Simulation summary

According to HSE06+SOC, p-type carriers in AsHgP (R3m, rhombohedral) has a Seebeck coefficient S at T = 300 K and doping concentration 1e+18 cm⁻³ of 532 μV K⁻¹, a Seebeck coefficient S at T = 300 K and doping concentration 1e+19 cm⁻³ of 334 μV K⁻¹, a Seebeck coefficient S at T = 300 K and doping concentration 1e+20 cm⁻³ of 141 μV K⁻¹ and a Seebeck coefficient S at T = 300 K and doping concentration 1e+21 cm⁻³ of 23 μV K⁻¹.
According to r2SCAN+SOC, holes in Zn4O3S (I-42m) has a Seebeck coefficient S at T = 300 K and doping concentration 1e+18 cm⁻³ of 674 μV K⁻¹, a Seebeck coefficient S at T = 300 K and doping concentration 1e+19 cm⁻³ of 476 μV K⁻¹, a Seebeck coefficient S at T = 300 K and doping concentration 1e+20 cm⁻³ of 281 μV K⁻¹ and a Seebeck coefficient S at T = 300 K and doping concentration 1e+21 cm⁻³ of 112 μV K⁻¹.
According to HSE06+SOC, p-type carriers in κ-aluminium trifluoride has a Seebeck coefficient S at T = 300 K and doping concentration 1e+18 cm⁻³ of 754 μV K⁻¹, a Seebeck coefficient S at T = 300 K and doping concentration 1e+19 cm⁻³ of 556 μV K⁻¹, a Seebeck coefficient S at T = 300 K and doping concentration 1e+20 cm⁻³ of 358 μV K⁻¹ and a Seebeck coefficient S at T = 300 K and doping concentration 1e+21 cm⁻³ of 164 μV K⁻¹.
According to HSE06+SOC, electrons in the conduction band of InS3Sb (Pnma, orthorhombic) has a Seebeck coefficient S at T = 300 K and doping concentration 1e+18 cm⁻³ of -467 μV K⁻¹, a Seebeck coefficient S at T = 300 K and doping concentration 1e+19 cm⁻³ of -271 μV K⁻¹, a Seebeck coefficient S at T = 300 K and doping concentration 1e+20 cm⁻³ of -98 μV K⁻¹ and a Seebeck coefficient S at T = 300 K and doping concentration 1e+21 cm⁻³ of -20 μV K⁻¹.
According to HSE06+SOC, holes in La3Cu3Sb4 (I-43d) has a Seebeck coefficient S at T = 300 K and doping concentration 1e+18 cm⁻³ of 525 μV K⁻¹, a Seebeck coefficient S at T = 300 K and doping concentration 1e+19 cm⁻³ of 329 μV K⁻¹, a Seebeck coefficient S at T = 300 K and doping concentration 1e+20 cm⁻³ of 148 μV K⁻¹ and a Seebeck coefficient S at T = 300 K and doping concentration 1e+21 cm⁻³ of 41 μV K⁻¹.
According to HSE06+SOC, electrons in Cs2HgSe2 (Pbam) has a Seebeck coefficient S at T = 300 K and doping concentration 1e+18 cm⁻³ of -408 μV K⁻¹, a Seebeck coefficient S at T = 300 K and doping concentration 1e+19 cm⁻³ of -218 μV K⁻¹, a Seebeck coefficient S at T = 300 K and doping concentration 1e+20 cm⁻³ of -75 μV K⁻¹ and a Seebeck coefficient S at T = 300 K and doping concentration 1e+21 cm⁻³ of -44 μV K⁻¹.
At the HSE06+SOC level, p-type carriers in BaO6SbTa (P-31c, trigonal) shows a Seebeck coefficient S at T = 300 K and doping concentration 1e+18 cm⁻³ of 627 μV K⁻¹, a Seebeck coefficient S at T = 300 K and doping concentration 1e+19 cm⁻³ of 431 μV K⁻¹, a Seebeck coefficient S at T = 300 K and doping concentration 1e+20 cm⁻³ of 252 μV K⁻¹ and a Seebeck coefficient S at T = 300 K and doping concentration 1e+21 cm⁻³ of 118 μV K⁻¹.
At the HSE06+SOC level, p-type carriers in AsO5P (C2/c, monoclinic) shows a Seebeck coefficient S at T = 300 K and doping concentration 1e+18 cm⁻³ of 682 μV K⁻¹, a Seebeck coefficient S at T = 300 K and doping concentration 1e+19 cm⁻³ of 485 μV K⁻¹, a Seebeck coefficient S at T = 300 K and doping concentration 1e+20 cm⁻³ of 294 μV K⁻¹ and a Seebeck coefficient S at T = 300 K and doping concentration 1e+21 cm⁻³ of 146 μV K⁻¹.
According to r2SCAN+SOC, electrons in Zr3TiS8 (R-3m) (remark: The undoped crystal's own electrons and holes change the coefficient by 10 μV/K or more up to 10¹⁸ per cm³ at 600 K and up to 10¹⁹ at 900 K, and the second set's often at heavier doping and lower temperature too. Those values hang on the gap, and on giving electrons and holes the same relaxation time. r2SCAN usually makes a gap too narrow. HSE06 gives these bands a gap of 1.28 eV) has a Seebeck coefficient S at T = 300 K and doping concentration 1e+18 cm⁻³ of -481 μV K⁻¹, a Seebeck coefficient S at T = 300 K and doping concentration 1e+19 cm⁻³ of -291 μV K⁻¹, a Seebeck coefficient S at T = 300 K and doping concentration 1e+20 cm⁻³ of -155 μV K⁻¹ and a Seebeck coefficient S at T = 300 K and doping concentration 1e+21 cm⁻³ of -65 μV K⁻¹.
At the HSE06+SOC level, electrons in the conduction band of O2SScY (P4mm, tetragonal) shows a Seebeck coefficient S at T = 300 K and doping concentration 1e+18 cm⁻³ of -530 μV K⁻¹, a Seebeck coefficient S at T = 300 K and doping concentration 1e+19 cm⁻³ of -333 μV K⁻¹, a Seebeck coefficient S at T = 300 K and doping concentration 1e+20 cm⁻³ of -152 μV K⁻¹ and a Seebeck coefficient S at T = 300 K and doping concentration 1e+21 cm⁻³ of -48 μV K⁻¹.
According to HSE06+SOC, p-type carriers in Al3LaO7Sr (Cmm2, orthorhombic) (remark: The holes are so heavy that they may hop rather than move in bands, which the calculation assumes) has a Seebeck coefficient S at T = 300 K and doping concentration 1e+18 cm⁻³ of 736 μV K⁻¹, a Seebeck coefficient S at T = 300 K and doping concentration 1e+19 cm⁻³ of 538 μV K⁻¹, a Seebeck coefficient S at T = 300 K and doping concentration 1e+20 cm⁻³ of 341 μV K⁻¹ and a Seebeck coefficient S at T = 300 K and doping concentration 1e+21 cm⁻³ of 152 μV K⁻¹.
According to HSE06+SOC, electrons in the conduction band of Al4O12Sb2Sr (I4/m, tetragonal) has a Seebeck coefficient S at T = 300 K and doping concentration 1e+18 cm⁻³ of -383 μV K⁻¹, a Seebeck coefficient S at T = 300 K and doping concentration 1e+19 cm⁻³ of -195 μV K⁻¹ and a Seebeck coefficient S at T = 300 K and doping concentration 1e+20 cm⁻³ of -60 μV K⁻¹.
At the HSE06+SOC level, p-type carriers in kermesite (antimony oxysulfide) (P-1, triclinic) shows a Seebeck coefficient S at T = 300 K and doping concentration 1e+18 cm⁻³ of 563 μV K⁻¹, a Seebeck coefficient S at T = 300 K and doping concentration 1e+19 cm⁻³ of 365 μV K⁻¹, a Seebeck coefficient S at T = 300 K and doping concentration 1e+20 cm⁻³ of 170 μV K⁻¹ and a Seebeck coefficient S at T = 300 K and doping concentration 1e+21 cm⁻³ of 25 μV K⁻¹.
According to r2SCAN+SOC, electrons in the conduction band of ordered RuSe0.5S1.5 (P21, monoclinic) (remark: The undoped crystal's own electrons and holes change the coefficient by 10 μV/K or more up to 10¹⁹ per cm³ at 900 K, and the second set's often at heavier doping and lower temperature too. Those values hang on the gap, and on giving electrons and holes the same relaxation time. r2SCAN usually makes a gap too narrow. HSE06 gives these bands a gap of 1.45 eV) has a Seebeck coefficient S at T = 300 K and doping concentration 1e+18 cm⁻³ of -364 μV K⁻¹, a Seebeck coefficient S at T = 300 K and doping concentration 1e+19 cm⁻³ of -177 μV K⁻¹ and a Seebeck coefficient S at T = 300 K and doping concentration 1e+20 cm⁻³ of -52 μV K⁻¹.
According to HSE06+SOC, electrons in Zn(OH)F (Pnma) has a Seebeck coefficient S at T = 300 K and doping concentration 1e+18 cm⁻³ of -380 μV K⁻¹, a Seebeck coefficient S at T = 300 K and doping concentration 1e+19 cm⁻³ of -192 μV K⁻¹ and a Seebeck coefficient S at T = 300 K and doping concentration 1e+20 cm⁻³ of -57 μV K⁻¹.
According to r2SCAN+SOC, p-type carriers in Al2As4CaSr2 (C2/m, monoclinic) (remark: The undoped crystal's own electrons and holes change the coefficient by 10 μV/K or more up to 10¹⁸ per cm³ at 600 K and up to 10¹⁹ at 900 K, and the second set's often at heavier doping and lower temperature too. Those values, of which some even have their sign reversed, hang on the gap, and on giving electrons and holes the same relaxation time. r2SCAN usually makes a gap too narrow. HSE06 gives these bands a gap of 0.78 eV) has a Seebeck coefficient S at T = 300 K and doping concentration 1e+18 cm⁻³ of 508 μV K⁻¹, a Seebeck coefficient S at T = 300 K and doping concentration 1e+19 cm⁻³ of 313 μV K⁻¹, a Seebeck coefficient S at T = 300 K and doping concentration 1e+20 cm⁻³ of 141 μV K⁻¹ and a Seebeck coefficient S at T = 300 K and doping concentration 1e+21 cm⁻³ of 37 μV K⁻¹.
According to HSE06+SOC, p-type carriers in BiRbS4Si (P21/c, monoclinic) has a Seebeck coefficient S at T = 300 K and doping concentration 1e+18 cm⁻³ of 672 μV K⁻¹, a Seebeck coefficient S at T = 300 K and doping concentration 1e+19 cm⁻³ of 474 μV K⁻¹, a Seebeck coefficient S at T = 300 K and doping concentration 1e+20 cm⁻³ of 278 μV K⁻¹ and a Seebeck coefficient S at T = 300 K and doping concentration 1e+21 cm⁻³ of 97 μV K⁻¹.
At the r2SCAN+SOC level, holes in pyrochlore Lu2Ti2O7 (Fd-3m) shows a Seebeck coefficient S at T = 300 K and doping concentration 1e+18 cm⁻³ of 697 μV K⁻¹, a Seebeck coefficient S at T = 300 K and doping concentration 1e+19 cm⁻³ of 499 μV K⁻¹, a Seebeck coefficient S at T = 300 K and doping concentration 1e+20 cm⁻³ of 304 μV K⁻¹ and a Seebeck coefficient S at T = 300 K and doping concentration 1e+21 cm⁻³ of 128 μV K⁻¹.
According to HSE06+SOC, electrons in the conduction band of GePdS2Se (C2/m, monoclinic) has a Seebeck coefficient S at T = 300 K and doping concentration 1e+18 cm⁻³ of -477 μV K⁻¹, a Seebeck coefficient S at T = 300 K and doping concentration 1e+19 cm⁻³ of -282 μV K⁻¹, a Seebeck coefficient S at T = 300 K and doping concentration 1e+20 cm⁻³ of -117 μV K⁻¹ and a Seebeck coefficient S at T = 300 K and doping concentration 1e+21 cm⁻³ of -50 μV K⁻¹.
According to HSE06+SOC, p-type carriers in PtSiTi (F-43m, cubic) has a Seebeck coefficient S at T = 300 K and doping concentration 1e+18 cm⁻³ of 619 μV K⁻¹, a Seebeck coefficient S at T = 300 K and doping concentration 1e+19 cm⁻³ of 421 μV K⁻¹, a Seebeck coefficient S at T = 300 K and doping concentration 1e+20 cm⁻³ of 230 μV K⁻¹ and a Seebeck coefficient S at T = 300 K and doping concentration 1e+21 cm⁻³ of 80 μV K⁻¹.
According to r2SCAN+SOC, p-type carriers in Bi6CaO20P4 (P-1, triclinic) has a Seebeck coefficient S at T = 300 K and doping concentration 1e+18 cm⁻³ of 716 μV K⁻¹, a Seebeck coefficient S at T = 300 K and doping concentration 1e+19 cm⁻³ of 518 μV K⁻¹, a Seebeck coefficient S at T = 300 K and doping concentration 1e+20 cm⁻³ of 319 μV K⁻¹ and a Seebeck coefficient S at T = 300 K and doping concentration 1e+21 cm⁻³ of 121 μV K⁻¹.
At the HSE06+SOC level, p-type carriers in BaF4H2O2Te (Pmn21, orthorhombic) (remark: The holes are so heavy that they may hop rather than move in bands, which the calculation assumes) shows a Seebeck coefficient S at T = 300 K and doping concentration 1e+18 cm⁻³ of 819 μV K⁻¹, a Seebeck coefficient S at T = 300 K and doping concentration 1e+19 cm⁻³ of 621 μV K⁻¹, a Seebeck coefficient S at T = 300 K and doping concentration 1e+20 cm⁻³ of 423 μV K⁻¹ and a Seebeck coefficient S at T = 300 K and doping concentration 1e+21 cm⁻³ of 225 μV K⁻¹.
At the r2SCAN+SOC level, electrons in the conduction band of quaternary Heusler AlCoFeTi (remark: The undoped crystal's own electrons and holes change the coefficient by 10 μV/K or more up to 10¹⁹ per cm³ at 600 K and up to 10²⁰ at 900 K, and the second set's often at heavier doping and lower temperature too. Those values, of which some even have their sign reversed, hang on the gap, and on giving electrons and holes the same relaxation time. HSE06 gives these bands a gap of 1.43 eV) shows a Seebeck coefficient S at T = 300 K and doping concentration 1e+18 cm⁻³ of -698 μV K⁻¹, a Seebeck coefficient S at T = 300 K and doping concentration 1e+19 cm⁻³ of -502 μV K⁻¹, a Seebeck coefficient S at T = 300 K and doping concentration 1e+20 cm⁻³ of -305 μV K⁻¹ and a Seebeck coefficient S at T = 300 K and doping concentration 1e+21 cm⁻³ of -120 μV K⁻¹.
According to r2SCAN+SOC, p-type carriers in B20 GeRu (remark: The undoped crystal's own electrons and holes change the coefficient by 10 μV/K or more up to 10²⁰ per cm³ at 300 K, up to 10²¹ at 600 K and up to 10²¹ at 900 K, and the second set's often at heavier doping and lower temperature too. Those values, of which some even have their sign reversed, hang on the gap, and on giving electrons and holes the same relaxation time. HSE06 gives these bands a gap of 0.52 eV) has a Seebeck coefficient S at T = 300 K and doping concentration 1e+18 cm⁻³ of -57 μV K⁻¹, a Seebeck coefficient S at T = 300 K and doping concentration 1e+19 cm⁻³ of -32 μV K⁻¹, a Seebeck coefficient S at T = 300 K and doping concentration 1e+20 cm⁻³ of 144 μV K⁻¹ and a Seebeck coefficient S at T = 300 K and doping concentration 1e+21 cm⁻³ of 124 μV K⁻¹.
According to HSE06+SOC, electrons in the conduction band of Cd2P4SiSn (I-4, tetragonal) has a Seebeck coefficient S at T = 300 K and doping concentration 1e+18 cm⁻³ of -258 μV K⁻¹, a Seebeck coefficient S at T = 300 K and doping concentration 1e+19 cm⁻³ of -109 μV K⁻¹, a Seebeck coefficient S at T = 300 K and doping concentration 1e+20 cm⁻³ of -76 μV K⁻¹ and a Seebeck coefficient S at T = 300 K and doping concentration 1e+21 cm⁻³ of -41 μV K⁻¹.
At the r2SCAN+SOC level, p-type carriers in Bi2HfMgPd2 (I-42d, tetragonal) (remark: The undoped crystal's own electrons and holes change the coefficient by 10 μV/K or more up to 10¹⁹ per cm³ at 300 K, up to 10²⁰ at 600 K and up to 10²⁰ at 900 K, and the second set's often at heavier doping and lower temperature too. Those values hang on the overlap, and on giving electrons and holes the same relaxation time. HSE06 gives these bands no gap) shows a Seebeck coefficient S at T = 300 K and doping concentration 1e+18 cm⁻³ of 40 μV K⁻¹, a Seebeck coefficient S at T = 300 K and doping concentration 1e+19 cm⁻³ of 69 μV K⁻¹, a Seebeck coefficient S at T = 300 K and doping concentration 1e+20 cm⁻³ of 86 μV K⁻¹ and a Seebeck coefficient S at T = 300 K and doping concentration 1e+21 cm⁻³ of 33 μV K⁻¹.
At the r2SCAN+SOC level, p-type carriers in O4Pd3Tl (Fm-3m, cubic) (remark: The undoped crystal's own electrons and holes change the coefficient by 10 μV/K or more up to 10¹⁸ per cm³ at 900 K, and the second set's often at heavier doping and lower temperature too. Those values hang on the gap, and on giving electrons and holes the same relaxation time. r2SCAN usually makes a gap too narrow. HSE06 gives these bands a gap of 1.96 eV) shows a Seebeck coefficient S at T = 300 K and doping concentration 1e+18 cm⁻³ of 609 μV K⁻¹, a Seebeck coefficient S at T = 300 K and doping concentration 1e+19 cm⁻³ of 411 μV K⁻¹, a Seebeck coefficient S at T = 300 K and doping concentration 1e+20 cm⁻³ of 221 μV K⁻¹ and a Seebeck coefficient S at T = 300 K and doping concentration 1e+21 cm⁻³ of 77 μV K⁻¹.
At the r2SCAN+SOC level, p-type carriers in Ba3Nb2O9Sr (P63/mmc, hexagonal) shows a Seebeck coefficient S at T = 300 K and doping concentration 1e+18 cm⁻³ of 643 μV K⁻¹, a Seebeck coefficient S at T = 300 K and doping concentration 1e+19 cm⁻³ of 445 μV K⁻¹, a Seebeck coefficient S at T = 300 K and doping concentration 1e+20 cm⁻³ of 248 μV K⁻¹ and a Seebeck coefficient S at T = 300 K and doping concentration 1e+21 cm⁻³ of 71 μV K⁻¹.
At the HSE06+SOC level, holes in CuAl2AsSe2 (I-4m2) shows a Seebeck coefficient S at T = 300 K and doping concentration 1e+18 cm⁻³ of 499 μV K⁻¹, a Seebeck coefficient S at T = 300 K and doping concentration 1e+19 cm⁻³ of 311 μV K⁻¹, a Seebeck coefficient S at T = 300 K and doping concentration 1e+20 cm⁻³ of 158 μV K⁻¹ and a Seebeck coefficient S at T = 300 K and doping concentration 1e+21 cm⁻³ of 61 μV K⁻¹.
At the r2SCAN+SOC level, electrons in the conduction band of B4H20MgN4Na2 (I41/a, tetragonal) shows a Seebeck coefficient S at T = 300 K and doping concentration 1e+18 cm⁻³ of -523 μV K⁻¹, a Seebeck coefficient S at T = 300 K and doping concentration 1e+19 cm⁻³ of -327 μV K⁻¹, a Seebeck coefficient S at T = 300 K and doping concentration 1e+20 cm⁻³ of -147 μV K⁻¹ and a Seebeck coefficient S at T = 300 K and doping concentration 1e+21 cm⁻³ of -35 μV K⁻¹.
At the r2SCAN+SOC level, electrons in the conduction band of copper monoiodide (CuI) (P-3m1, trigonal) shows a Seebeck coefficient S at T = 300 K and doping concentration 1e+18 cm⁻³ of -319 μV K⁻¹, a Seebeck coefficient S at T = 300 K and doping concentration 1e+19 cm⁻³ of -141 μV K⁻¹ and a Seebeck coefficient S at T = 300 K and doping concentration 1e+20 cm⁻³ of -39 μV K⁻¹.
According to r2SCAN+SOC, p-type carriers in CaO8Si3Zn (P-1, triclinic) (remark: The holes are so heavy that they may hop rather than move in bands, which the calculation assumes) has a Seebeck coefficient S at T = 300 K and doping concentration 1e+18 cm⁻³ of 724 μV K⁻¹, a Seebeck coefficient S at T = 300 K and doping concentration 1e+19 cm⁻³ of 526 μV K⁻¹, a Seebeck coefficient S at T = 300 K and doping concentration 1e+20 cm⁻³ of 328 μV K⁻¹ and a Seebeck coefficient S at T = 300 K and doping concentration 1e+21 cm⁻³ of 134 μV K⁻¹.